First-principles data

| Crystal | Symmetry | Case | Method | Remark | Result |
|---|---|---|---|---|---|
| CaCdAsBr | Pmm2 | at a pressure of 1 GPa | DFT (PBE) | doubtful | m_h* (harmonic average over directions) 1.864 m₀ |
| ZrSiC2 | P63mc | -2.25% uniaxial strain along [0001] | optB88-vdW | - | m_h* (harmonic average over directions) 0.736 m₀ |
| Cd2ZnTe3 | Imm2 | biaxially strained by -2% in the (010) plane | DFT (PBEsol) | - | m_h* (harmonic average over directions) 0.163 m₀; strain energy 6.307 meV atom⁻¹; average in-plane normal stress (+ tensile, − compressive) -1.487 GPa |
| GeBi2Se2Te2 | R3m | - | DFT-LDA | doubtful: the gap is so narrow that the bands may be inverted | m_h* (harmonic average over directions) 0.134 m₀ |
| Sn2SSe | - | 2D sheet, constrained to the Ge2SSe lattice | LAK | - | m_h* (harmonic average over directions) 0.208 m₀ |
| In3Ga2AlN6 | P3m1 | [11-20]–[1-100] shear strain: +1.5% | DFT (PBEsol) | doubtful: the differences between the cells may be largely numerical noise or rounding | m_h* (harmonic average over directions) 0.259 m₀ |
| SnSiC2 | P-4m2 | - | r2SCAN+rVV10 | - | m_h* (harmonic average over directions) 0.364 m₀ |
| GeS2 | Ibam | biaxially strained by +1.2% in the (001) plane | rVV10 | - | m_h* (harmonic average over directions) 1.772 m₀; strain energy 0.612 meV atom⁻¹; average in-plane normal stress (+ tensile, − compressive) 0.307 GPa |
| GeSn5N8 | F-43m | - | SCAN | doubtful | m_h* (harmonic average over directions) 0.751 m₀ |
| TiSi3C4 | P3m1 | -4.5% axial strain in the [11-20] direction | GFN1-xTB (tight binding) | - | m_h* (harmonic average over directions) 1.261 m₀; strain energy 22.41 meV atom⁻¹; σ (uniaxial, tension positive) -14.20 GPa |
| GaAl3N4 | Cm | - | SCAN | - | m_h* (harmonic average over directions) 0.651 m₀ |
| MoWSSe3 | P3m1 | +3% uniaxial deformation along [0001], cell otherwise fixed | GFN1-xTB (tight binding) | doubtful: it relaxed to a cell whose proportions differ from the given one's by over 8% | m_h* (harmonic average over directions) 1.115 m₀; strain energy 3.664 meV atom⁻¹; σ (uniaxial, tension positive) 1.896 GPa |